Computed values

r²SCAN+rVV10 run on Sr4BiS2 (Cmcm) finished: electron density of states mass = 0.40 m_e, effective density of conduction states at 300 K = 6.4e+18 per cm³, distance to the next conduction band of its spin = 0.19 eV, hole mass = 6.0 m_e, hole density of states mass = 6.5 m_e, effective density of valence states at 300 K = 4.2e+20 per cm³
r²SCAN+rVV10 run on C2H6O2N4 (P2_1/c, No. 14) finished: electron density of states mass = 2.7 m_e, effective density of conduction states at 300 K = 1.1e+20 per cm³, distance to the next conduction band = 0.00 eV, hole mass = 3.4 m_e, hole density of states mass = 4.0 m_e, effective density of valence states at 300 K = 2e+20 per cm³